Calculated properties

thermal atomic layer deposition of Ni2Al3 from Ni(CO)4, followed by Al(CH3)3 and then H2, on the Al-terminated Ni2Al3(10-11) surface (doses: 10 Pa for 2 s then 100 Pa for 10 s then 100 Pa for 10 s, with 5 s purges) was studied in a mean-field microkinetic model on r2SCAN+rVV10//rev-vdW-DF2 (worse than guessing on published processes) (remark: this model missed its lab check; growth from the precursor alone may be false; the model has no sink for the precursor's carbon, so any that stays limits growth; saturation is unsure, as dense layers rebuild the surface; no growth of Ni2Al3, with solid C favoured; that may be false, as this functional puts deposition too far uphill; a gap in growth may be false, as a full layer can jam in the model), where its net number of Al atoms deposited per unit area per cycle at 200 °C equals 0.00 atoms/nm² and its net number of Ni atoms deposited per unit area per cycle at 200 °C equals 0.00 atoms/nm².
Within a mean-field microkinetic model on optB88-vdW//rev-vdW-DF2 (worse than guessing on published processes), thermal ALD of IrAl on Al/Ir-terminated IrAl(110) from Ir(C2H4)2Cp, then Al(CH3)2Cl, then H2 (doses: 10 Pa for 2 s then 100 Pa for 10 s then 100 Pa for 10 s, with 5 s purges) (remark: this model missed its lab check; the model has no sink for the precursor's carbon, so any that stays limits growth; self-limited growth) is found to have a net number of Al atoms deposited per unit area per cycle at 300 °C of 3.2 atoms/nm² and a net number of Ir atoms deposited per unit area per cycle at 300 °C of 2.7 atoms/nm².
Within a mean-field microkinetic model on r2SCAN+rVV10//rev-vdW-DF2 (worse than guessing on published processes), thermal ALD of ZrAl3 on Al-terminated D023-ZrAl3(110) from ZrI4, then Al(CH3CH(CH2)CH3)3 (doses: 10 Pa for 2 s then 100 Pa for 10 s, with 5 s purges) (remark: this model missed its lab check; the cycles deposit an excess of the co-reactant's metal, off the film's composition; the amount may depend on the film's assumed reach; the co-reactant alone keeps depositing its own metal) is found to have a net number of Al atoms deposited per unit area per cycle at 300 °C of 1.1e+06 atoms/nm², a net number of Zr atoms deposited per unit area per cycle at 300 °C of 5.5 atoms/nm², a net number of Al atoms deposited per unit area per cycle at 400 °C of 7.2e+06 atoms/nm² and a net number of Zr atoms deposited per unit area per cycle at 400 °C of 6.6 atoms/nm².